Computed values

Zr2PdGe2 [P4/mbm], neutral B(i) defect, 30-atom supercell, elemental reference states | HSE (remark: doubtful: it includes the strain energy of another functional's geometry) | defect formation enthalpy ΔHf 0.05 eV
Hf3Ta2NbC6 [P-1], neutral Nb-on-Hf antisite (site 1 of 2), 24-atom cell, from the pure elements | r²SCAN | defect formation enthalpy ΔHf 1.04 eV